Task: estimate the r²SCAN+rVV10 result for PbBi2CdO6 (R3, no. 146).
Answer: calculated Eg^dir 2.318 eV

Task: estimate the PBEsol result for ZnRhHf4 (P4/mmm, no. 123).
Answer: lowest zone-center optical phonon frequency (negative if imaginary) 63.04 1/cm

Task: estimate the vdW-DF3-opt2 result for AlTa2 (P63/mmc, no. 194).
Answer: lowest zone-center optical phonon frequency (negative if imaginary) 23.21 1/cm

Q: What does PBEsol give for Al2CoLaLi (P4/mmm, no. 123)?
A: The average volume per atom is 18.9 Å³/atom.

Task: estimate the HISS result for YLaPdCu (F-43m).
Answer: density of states within about 0.2 eV of the Fermi energy 0.606 states/eV per atom, ⟨vF⟩ 5.335 10⁵ m/s, Voigt–Reuss–Hill shear modulus 21.00 GPa, E_Hill 57.24 GPa, c11 111.7 GPa and c12 48.35 GPa

Task: estimate the LDA result for Mg2Ca6N (Fm-3m, no. 225).
Answer: density of states within about 0.2 eV of the Fermi energy 0.889 states/eV per atom, Voigt–Reuss–Hill shear modulus 14.34 GPa, E_Hill 37.27 GPa, c11 40.26 GPa, c12 26.44 GPa and c44 23.27 GPa

Task: estimate the r²SCAN+D3(BJ) result for ordered Si0.25Ge0.75Cl2 (Pm, no. 6).
Answer: hole effective mass (harmonic mean over directions) 0.568 m_e, maximum zone-centre phonon frequency ω_max of the modelled cell 598.7 1/cm and E_mix (ref. SiCl2 and GeCl2, both Pnma) 0.855 meV atom⁻¹

Task: estimate the HSE06 result for GaInTe (P3m1, no. 156) (-1% uniaxial strain along [0001]).
Answer: average volume per atom 28.4 Å³/atom

Task: estimate the SCAN0 result for InGa2N3 (Imm2) (at 2.5 GPa).
Answer: calculated Eg^dir 2.832 eV

Q: What does N12 give for Ga2In3P4Sb (R3m, no. 160) (+1.6% biaxial strain in the (0001) plane, other dimensions held)?
A: The total energy per atom referenced to zero strain is 5.641 meV atom⁻¹ and the direction-averaged in-plane stress σip (positive for tension) is 2.326 GPa.

Task: estimate the LDA result for Ru3NiSi2 (P-4m2).
Answer: density of states within about 0.2 eV of the Fermi energy 1.016 states/eV per atom

Task: estimate the SevenNet-l3i5 (machine-learned potential) result for SnCu2Au2Sb (I4mm, no. 107).
Answer: average volume per atom 19.0 Å³/atom

Task: estimate the PET-OMAD-S (machine-learned potential) result for Li2GeS3 (Imm2).
Answer: bulk modulus B0 37 GPa

Task: estimate the r²SCAN+SOC result for AuNbTiMn (P4mm, no. 99).
Answer: net magnetization 0.70 μB/atom

Q: What does r2SCAN give for MnPtNi2 (P4/mmm)?
A: The net magnetization is 1.36 μB/atom.

Q: What does PBEsol give for InCuNi2 (P4/mmm, no. 123)?
A: The average volume per atom is 12.8 Å³/atom.